At the r2SCAN+D3(BJ) level, WMo2SnSe8 (space group P3m1, no. 156) shows a frequency of the lowest Γ-point optical mode (negative values denote imaginary frequencies) of 13.97 1/cm.

According to HSE06, HfTaV2Ge2 (space group P4mm, no. 99) has a frequency of the lowest Γ-point optical mode (negative values denote imaginary frequencies) of 90.22 1/cm.

At the SevenNet-l3i5 (machine-learned potential) level, Ca6SiGe5 (space group C2) shows a frequency of the lowest Γ-point optical mode (negative values denote imaginary frequencies) of 73.20 1/cm.

At the PET-OMat-S (machine-learned potential) level, ScPd5Ge2 (space group Immm, no. 71) shows a frequency of the lowest Γ-point optical mode (negative values denote imaginary frequencies) of 61.85 1/cm.

At the MACE-MPA-0 (machine-learned potential) level, Nb2W5 (space group R-3m, no. 166) shows a frequency of the lowest Γ-point optical mode (negative values denote imaginary frequencies) of 134.9 1/cm.

At the HSE06 level, Zr2PtNi3Si4 (space group P-4m2, no. 115) shows a frequency of the lowest Γ-point optical mode (negative values denote imaginary frequencies) of 95.17 1/cm.

At the rVV10 level, IrSnS4 (space group P2/m, no. 10) shows a frequency of the lowest Γ-point optical mode (negative values denote imaginary frequencies) of 82.97 1/cm.

At the PBEsol level, Ca2Pd4AgSb3 (space group P-4m2) shows a frequency of the lowest Γ-point optical mode (negative values denote imaginary frequencies) of 24.44 1/cm.

At the MACE-MPA-0+D3(BJ) (machine-learned potential) level, Mg2LiAlSe4 (space group I-42m, no. 121) shows a frequency of the lowest Γ-point optical mode (negative values denote imaginary frequencies) of 72.30 1/cm.

At the PET-MAD-S 1.6+D3(BJ) (machine-learned potential) level, CI5NS2 (space group P-1) (remark: doubtful: it relaxed to a cell whose proportions differ from the given one's by over 8%) shows a frequency of the lowest Γ-point optical mode (negative values denote imaginary frequencies) of 15.87 1/cm.

According to r2SCAN+D3(BJ), C6H3Cl2NO2 (space group P21/m, no. 11) (at 2 gigapascals) has a frequency of the lowest Γ-point optical mode (negative values denote imaginary frequencies) of 33.07 1/cm.

According to PET-OMat-S (machine-learned potential), In7P6Sb (space group R3m, no. 160) has a frequency of the lowest Γ-point optical mode (negative values denote imaginary frequencies) of 25.64 1/cm.

At the PBEsol level, NaBrF6 (space group R-3m, no. 166) shows a frequency of the lowest Γ-point optical mode (negative values denote imaginary frequencies) of -111.9 1/cm, an average ε_∞ of 2.318, an orientationally averaged refractive index in the long-wavelength limit of 1.522 and a birefringence Δn (n_e − n_o) of -0.016.

According to SevenNet-l3i5 (machine-learned potential), CeIr3B (space group Pm-3m, no. 221) has a frequency of the lowest Γ-point optical mode (negative values denote imaginary frequencies) of -122.8 1/cm.

According to MACE-MPA-0 (machine-learned potential), IrGe (space group P213, no. 198) has a frequency of the lowest Γ-point optical mode (negative values denote imaginary frequencies) of 64.36 1/cm.

According to PET-OMat-S+D3(BJ) (machine-learned potential), KTlCdHfS4 (space group I222) has a frequency of the lowest Γ-point optical mode (negative values denote imaginary frequencies) of 25.53 1/cm.